According to PBEsol, cuprite-type silver(I) oxide ([110] axis strained by +1.5%, remaining dimensions unchanged) has a lowest Γ-point phonon frequency excluding acoustic modes (imaginary reported as negative) of 43.71 1/cm. At the PBEsol level, In3AlSb4 (Cm) (Cm order with 42% unlike pairs) shows a mean atomic volume of 33.0 Å³ per atom. According to PET-OMAD-S (machine-learned potential), orthorhombic TiWSi$_4$ (titanium tungsten silicide) (F222) (biaxially strained by +1.6% in the (001) plane) has a mean atomic volume of 13.8 Å³ per atom. According to PBEsol, tetragonal Ba-Mn-Zn compound BaMnZn$_2$ (P4/mmm) (ISPIN = 1) has a computed bandgap energy of 0.00 eV. At the PBE level, monoclinic Sn$_2$Pb$_3$Si$_3$ (tin lead silicide) (Pm) (biaxially strained by -1.6% in the (001) plane) shows a distance from silicon to the furthest atom in its first coordination sphere of 2.770 Å and a strain perpendicular to the (001) plane of 1.598 %. According to LDA, monoclinic SnGeGaSb$_3$Te$_8$ (Pm) (uniaxially strained by +2.4% along [010]) has a DOS near E$_F$ (about ±0.4 eV) of 0.426 states/eV per atom and an applied uniaxial stress (σ > 0 for tension) of 1.026 GPa. At the PBE+D3(BJ) level, rhombohedral antimony(III) telluride (R$\bar{3}$m) (biaxially strained by +1% in the (0001) plane) shows a lowest Γ-point phonon frequency excluding acoustic modes (imaginary reported as negative) of 51.81 1/cm. At the rVV10 level, Cu3Au-type Pt$_3$Zn (remark: doubtful) shows an average v$_F$ of 3.718 10⁵ m/s.